1. a 4-layer stack of InSe in AbbA CaaC AccA CaaC stacking, sites lettered from the bottom, anions in capitals: r²SCAN+rVV10 (remark: not checked against measurements) change in average atomic-site electrostatic potential from layer 1 to layer 2 (numbered from the bottom up) 14.9 mV, 2D electron density gained by layer 2 from layer 1 beneath it -0.42 ×10¹² cm⁻², change in average atomic-site electrostatic potential from layer 2 to layer 3 (numbered from the bottom up) -1.3 mV, 2D electron density gained by layer 3 from layer 2 beneath it 0.03 ×10¹² cm⁻², change in average atomic-site electrostatic potential from layer 3 to layer 4 (numbered from the bottom up) -13.4 mV, 2D electron density gained by layer 4 from layer 3 beneath it 0.11 ×10¹² cm⁻²
2. amorphous In-Ga-Zn-O (In:Ga:Zn = 4:2:3), O atom (bonded to 3 In at 2.08 to 2.15 Å), quenched, defect-free, sample ID 2: r2SCAN meta-GGA (remark: such values missed their lab check; a learned potential made the glass) C_Q(¹⁷O) 5.34 MHz, asymmetry parameter of the nuclear quadrupole interaction 0.23
3. AlH(CH3)Cl* → AlH(CH3)* + Cl* on the Al-terminated Al3Ta(110) surface: rev-vdW-DF2 (remark: this method puts whole depositions too far uphill) ΔE of reaction with adsorbates at infinite separation 0.45 eV
4. TiO2(101) (anatase, clean surface), ordered monolayer of the sulfonic acid C6H6O3S (R-SO3H → RSO3* + H*, R = phenyl, H* on a surface anion), molecular coverage 2.58 nm⁻², 1 per periodic cell: r²SCAN+rVV10 on rev-vdW-DF2 geometries (remark: this kind of calculation missed its lab check; such changes were mostly too negative) coating-induced vacuum level shift without band bending -1.48 eV
5. clean (0001) surface of ruthenium, (benzene)(1,3-cyclohexadiene)ruthenium adsorbed on a full inhibitor layer of butanethiol (bound by BuSH → C4H9S* + ½ H2; 5.7 per nm²), less one molecule per cell,, at a gas pressure of 10 Pa, in a 1.57 nm² simulation cell: transition-state theory on rev-vdW-DF2//r²SCAN+rVV10 (remark: not checked against measurements; with estimated vibrations) log10(θ) at adsorption-desorption equilibrium for the intact molecule, 250 °C, reactions ignored -9.6
6. Li-Mg-Pd-Sn compound LiMgPdSn [F-43m, no. 216], after r2SCAN structural relaxation: PBEsol + Boltzmann transport with a constant mean free path (remark: the same calculation in r2SCAN missed its lab check) Hall carrier concentration n_H at 295 K (from the magnitude of the mean R_H) 2.52 ×10²² cm⁻³, Hall mobility per nm of mean free path at 295 K 2.07 cm²/(V s)
7. otherwise H-passivated Si(001)-2×1 surface, reaction AsH3(g) → AsH2* + H* (dissociative adsorption; AsH2 goes to the Si atom and H to the Ge atom) at the two atoms of one dimer (bare Si and bare Ge), 2.36 nm² supercell: r²SCAN+rVV10 interatomic distance of the newly created As-Si bond in the reaction product 2.38 Å, interatomic distance of the newly created H-Ge bond in the reaction product 1.54 Å
8. CHCHC on the mixed hafnium/nitrogen-terminated HfN (100) surface: rev-vdW-DF2 (remark: the program warned about an electronic state) shortest C–N bond length between adsorbate and surface 1.48 Å, shortest C–Hf bond length between adsorbate and surface 2.18 Å, largest C-C bond length inside the adsorbate 1.45 Å, carbon–hydrogen bond length in the adsorbate 1.10 Å
9. ferroelectric lithium niobate, Ni_i, μ_i = μ_i(pure element) for every species: rev-vdW-DF2 with HSE06 band edges (remark: a lower state may be missing; not checked against measurements) E_form (E_F at midgap) 0.51 eV, stable charge state q at midgap E_F 2 e
10. reaction 2 MoOF4(g) + 6 HI(g) → Mo(s) + MoO2F2(g) + 3 I2(g) + 6 HF(g): CCSD(T) with measured sublimation enthalpies Δ_rH(298 K) 0.46 eV
11. gaseous Cr(PF3)4: ωB97M(2)//PBE0-D3(BJ) energy of the quintet relative to the singlet 111.5 kJ/mol, energy of the triplet relative to the singlet 84.4 kJ mol⁻¹
12. In-Ga-O in the amorphous phase (In:Ga at. ratio 3:1), In atom (neighbours O at 2.17, 2.20, 2.24, 2.26, 2.27 and 2.33 Å; nearest metal Ga at 2.94 Å; 1.98 Å from the defect) at an O vacancy (charge +2; the missing O was bonded to 4 In; nearest metals In at 2.0 Å, In at 2.2 Å, In at 2.3 Å, In at 3.0 Å and Ga at 3.2 Å): HSE06 on r²SCAN geometries (remark: such values missed their lab check, which had only other elements; a learned potential made the glass; the sign means little, as η is near 1) C_Q(¹¹⁵In) -97 MHz, asymmetry parameter of the nuclear quadrupole interaction 0.96
13. neutral Ti atom interacting with a neutral W atom in vacuum, different orbitals for different spins, lowest state found: scalar-relativistic r²SCAN number of spin-up minus spin-down electrons with the atoms 0.7 Å apart 0.00, number of spin-up minus spin-down electrons with the atoms 0.8 Å apart 0.00, number of spin-up minus spin-down electrons with the atoms 0.9 Å apart 0.00, number of spin-up minus spin-down electrons with the atoms 1 Å apart 0.00, number of spin-up minus spin-down electrons with the atoms 1.1 Å apart 0.00, number of spin-up minus spin-down electrons with the atoms 1.2 Å apart 0.00
14. cleavage of the NHI–H bond in gas-phase NH2I: CCSD(T)//ωB97X-D3(BJ) (remark: not checked against measurements) bond dissociation energy at 0 K 4.01 eV
15. amorphous In-Ga-Zn-O (In:Ga:Zn = 1:4:1), H atom (neighbours Zn at 1.75 Å (which has 5 O), Ga at 2.13 Å (4 O); nearest O at 2.22 and 2.32 Å) with the most spin in its sphere at interstitial H (charge 0; as H on metal; nearest metals Zn at 1.7 Å, Ga at 2.1 Å, Ga at 2.6 Å, Ga at 2.7 Å and Ga at 3.1 Å): HSE06 on r²SCAN geometries (remark: a learned potential made the glass; this form is never the stable one in HSE06) ¹H a_iso 1062 MHz, ¹H hyperfine coupling tensor principal component (smallest in magnitude) 1060 MHz, principal value of A(¹H) with the second-largest magnitude 1061 MHz, ¹H A-tensor principal value (largest by absolute value) 1065 MHz
16. gaseous TiCp2Cl2: PBE0-D3(BJ) molecular dipole moment 4.92 D, HOMO energy level -6.71 eV, calculated E_LUMO − E_HOMO 4.30 eV, E_ZPVE 457.0 kJ mol⁻¹, S°_298 453 J/(mol K), harmonic wavenumber of the strongest infrared band 844 cm⁻¹